Calculated properties

Ba₃Y₂MoO₉ (P3̄m1, trigonal), neutral vacancy on the O sublattice (6-fold site), periodic cell with 30 atoms
functional: r2SCAN meta-GGA
mean outward relaxation of the nearest neighbours around the defect: 0.085 Å
maximum displacement of a host atom from its unrelaxed position: 0.289 Å

HfTa₅N₆ (P3̄m1, trigonal), neutral vacancy on the N sublattice (site 1 of 3), relative to the pure elements, supercell of 48 atoms
functional: r2SCAN+D3(BJ)-ATM
E_f: 3.55 eV

V₃CrSe₈ (R3̄m, rhombohedral), ultrathin sheet, 1L
functional: vdW-DF-C09
theoretical VBM–CBM gap: 0.00 eV

Al4P2AsSb (I-4), Si substituting for P (site 1 of 2), 1 in 8
functional: DD-RSH-CAM
remark: doubtful
total spin moment ms of the cell: 1 μ_B

Ba₂SrMg (P4/mmm, tetragonal)
functional: SevenNet-0 (machine-learned potential)
shear modulus (VRH average): 6.09 GPa
Hill-averaged Young's modulus: 15.93 GPa
C11: 22.87 GPa
C12: 7.47 GPa
C13: 11.19 GPa
C33: 19.32 GPa

Co₄PdNi(112̄0) surface (P6̄m2, hexagonal), slab thickness = 7.6 Å
functional: HSE06 hybrid DFT
magnetic moment: 1.53 μ_B/atom

CaNi₄Si₆(0 0 1) surface (I4̄2m, tetragonal), slab thickness = 4.2 Å
functional: DFT (PBEsol)
γ_surf: 1.66 J/m²

L12 TiCo₃, Sn-for-Co substitution, 1-in-24 replacement
functional: SevenNet-0 (machine-learned potential)
substitution energy: 0.08 eV

K2CdGeO4 (I-4), (100) surface, 14.7 Å film
functional: HISS
theoretical VBM–CBM gap: 4.49 eV

K₂NbRuO₆ (Fm3̄m, cubic), neutral interstitial H, relative to the pure elements, supercell of 40 atoms
functional: HSE06 hybrid DFT
remark: doubtful: it includes the strain energy of another functional's geometry
E_f: -1.60 eV

AgZnGa(1 0 0) surface (I4mm, tetragonal), slab thickness = 12.1 Å
functional: r2SCAN meta-GGA
γ_surf: 0.79 J/m²

Hf₆N₂O (P3̄1m, trigonal)
functional: DFT (PBEsol)
average DOS within approximately ±0.4 eV of the Fermi level: 0.647 states/eV per atom

MgSe₂(1 0 0) surface (C2/m, monoclinic), slab thickness = 9.2 Å
functional: DFT (PBEsol)
theoretical VBM–CBM gap: 0.00 eV

Fe4RhPd4 (I4/mmm), neutral Pd vacancy, 27-atom cell
functional: DFT (PBEsol)
average DOS within approximately ±0.4 eV of the Fermi level: 1.043 states/eV per atom
spin polarisation near the Fermi level: -43.61 %
total spin moment ms of the cell: 40.78 μ_B
maximum spin magnetic moment on a single atom: 3.040 μ_B

Cs2Tl3IBr4 (Cm)
functional: r2SCAN meta-GGA
average volume per atom: 43.4 Å3/atom

SiC (P3m1, trigonal), Nb-for-Si substitution (site 3 of 5), 1-in-35 replacement
functional: BEEF-vdW
total spin moment ms of the cell: 1.002 μ_B
maximum spin magnetic moment on a single atom: 0.570 μ_B

Sr5SnSe6 (C2/m)
functional: TM
remark: doubtful: it includes the strain energy of another functional's geometry
formation energy: -1.85 eV/atom

ScGe2 (Cmcm), As substituting for Ge (next to 2 Ge and 6 Sc), 1 in 36
functional: r2SCAN meta-GGA
substitution energy: -0.63 eV

Y₄ScP₅ (I4/m, tetragonal)
functional: SCAN+rVV10
average DOS within approximately ±0.4 eV of the Fermi level: 0.083 states/eV per atom

RbLaS₂(112̄0) surface (R3̄m, rhombohedral), slab thickness = 6.4 Å
functional: r2SCAN+D4
theoretical lowest direct band-gap energy E_dir: 2.311 eV

elpasolite Rb₂NaTiF₆, O-for-F substitution, 1-in-24 replacement
functional: PBEsol+DMFT
largest long-lived d-shell local moment in the paramagnetic state: 0.974 μ_B
largest instantaneous d-shell magnetic moment: 1.219 μ_B

TiPt₆Sn (P4/mmm, tetragonal), neutral vacancy on the Ti sublattice, relative to the pure elements, supercell of 32 atoms
functional: DFT (PBEsol)
E_f: 4.01 eV

Ta2NbW2Mo4 (C2/m), (100) surface, 19.3 Å film
functional: r2SCAN meta-GGA
average nearest-neighbor distance: 2.703 Å
slab thickness between the outermost nuclei: 18.30 Å
minimum distance between any two atoms: 2.543 Å

KNaMoO₂F₄(1 0 0) surface (P4/nmm, tetragonal), slab thickness = 9.0 Å
functional: BEEF-vdW
remark: doubtful: it includes the strain energy of another functional's geometry
γ_surf: 0.30 J/m²

Rh₂In₂Sn(1 0 1) surface (P4/mbm, tetragonal), slab thickness = 11.4 Å
functional: r2SCAN+SOC
WF: 4.49 eV

Hf4IrAuSi4 (P4/m)
functional: HSE06 hybrid DFT
average DOS within approximately ±0.4 eV of the Fermi level: 0.307 states/eV per atom

Ba₄AsSe₂(1 1 0) surface (Cmcm, orthorhombic), slab thickness = 8.7 Å
functional: r2SCAN+SOC
remark: doubtful: the gap is so narrow that the bands may be crossed or inverted
theoretical VBM–CBM gap: 0.10 eV

HfNi₂Si₂ (I4/mmm, tetragonal), Cu-for-Si substitution, 1-in-10 replacement
functional: r2SCAN meta-GGA
average DOS within approximately ±0.4 eV of the Fermi level: 0.582 states/eV per atom

LaAg₃Al₂ (P6/mmm, hexagonal)
functional: r2SCAN meta-GGA
average DOS within approximately ±0.4 eV of the Fermi level: 0.526 states/eV per atom

Al₆As₅Se (C2/m, monoclinic)
functional: MACE-MPA-0 (machine-learned potential)
Debye temperature from elastic wave velocities: 386.1 K

HgZn₃Se₄(112̄0) surface (P3m1, trigonal), slab thickness = 4.1 Å
functional: r2SCAN+SOC
remark: doubtful: it includes the strain energy of another functional's geometry
γ_surf: 0.24 J/m²

Nb2TeSe5 (Pm)
functional: HSE06+D3(BJ)
average DOS within approximately ±0.4 eV of the Fermi level: 0.241 states/eV per atom